compound; space group; case; theory; remark; theoretical VBM–CBM gap [eV]; experiment
Pt10PbGe; Pmmm; -; HSE06 hybrid DFT; -; 0.00; -
IrLa2Ba; R-3m; under biaxial strain of +1% in the (0001) plane; DFT (PBEsol); -; 0.00; -
Cu2LiF6; P321; -; r2SCAN meta-GGA; -; 0.00; -
TiMgCl6; R-3; -; HSE06 hybrid DFT; -; 3.20; -
tin(IV) selenide; R-3m; -; r2SCAN+rVV10; -; 0.55; SnSe2 (trigonal, P-3m1): band gap = 0.97 eV
Al7Sb5As2; R3m; +2% biaxial strain in the (0001) plane; TASK; -; 1.46; -
MoIr3Al2; P4/mmm; -; HSE06 hybrid DFT; -; 0.00; -
Sn2TiIn3O6; C2/m; 56% unlike-species pairs, C2/m ordering; HSE06 hybrid DFT; -; 0.00; -
Al2AuAgS4; P222_1; with the lattice vectors of AgAuGa2S4; HSE06 hybrid DFT; -; 2.37; -
Al4BaSe7; C2/c; -; HLE17; -; 2.32; -
carbon diselenide; P4_2/mnm; at a pressure of 3 GPa; DD-RSH-CAM; -; 2.60; -
ZrAg2Rb2Se4; C222; at a pressure of 2 GPa; HSEsol; -; 2.47; -
Rb2GeCl4; C2/m; with the lattice vectors of Rb2SnCl4; HSE06 hybrid DFT; doubtful: it relaxed to a cell whose proportions differ from the given one's by over 8%; 3.53; -
TePCl; P3m1; -; DFT-LDA; -; 0.92; -
Ga3In2As5; Imm2; under biaxial strain of +2% in the (001) plane; GW (G0W0@HSE06); -; 0.75; Ga0.6In0.4As (alloy, F-43m): band gap = 0.9 eV (polycrystal, direct, n-type, extrapolated to 0 K, optical absorption)
C6H14P4O4Te2; P-1; -; DFT-LDA; -; 0.52; -